Simulation summary

crystal  symmetry  theory  remark  energy of mixing ΔE_mix (reference states: Na3BrI2 and Li3BrI2, both in space group I4/mmm) [meV/atom]
Li2NaBrI2  I4/mmm  r2SCANh  doubtful: it includes the strain energy of another functional's geometry  4.309
Li5NaBr2I4  Cmmm  AM05  doubtful: it includes the strain energy of another functional's geometry  4.516
LiNa2BrI2  Cmcm  HSE06  doubtful: it includes the strain energy of another functional's geometry  9.078